Simulation summary

Compound & Symmetry & Functional & Plasma energy [eV] & rms band velocity at the Fermi level [×10⁵ m/s] & ρ0λ product [×10⁻¹⁶ Ω m²] & Minimum plasma energy ħω_p [eV] & Largest intraband plasma frequency [eV] & Product of bulk resistivity and mean free path (ρ0λ) along the optimal axis [×10⁻¹⁶ Ω m²] \\
\hline
EuOs2P2 & I4/mmm & r2SCAN & 3.64 & 4.42 & 17.4 & 3.52 & 3.87 & 14.8 \\